Computed values

## clean (001)-oriented C54 TiSi2 surface, N atom (bonded to 2 N, and to Si of the surface) of intact adsorbed benzotriazole, coverage 0.64 per nm²
r²SCAN+rVV10 results
remark: the thin slab distorts; the surface is metastable, as it has a lower form
smallest bonded N–N distance: 1.40 angstrom
largest bond length d(N–N): 1.51 angstrom
d(N–Si_surf): 1.86 angstrom
vertical offset Δz from the highest non-H atom of the pre-adsorption surface: 1.7 angstrom

## (101) surface of α-cristobalite SiO2 with a single-silanol density of 4.9 nm⁻², N atom (in a molecule with no bond to the surface; bonded to 2 N; accepting 2 H bonds from O) of intact adsorbed benzotriazole, coverage 0.61 per nm²
r²SCAN+rVV10 results
smallest bonded N–N distance: 1.30 angstrom
largest bond length d(N–N): 1.33 angstrom
shortest HB length rHB (H to acceptor, accepted from O–H): 1.98 angstrom
vertical offset Δz from the highest non-H atom of the pre-adsorption surface: 1.2 angstrom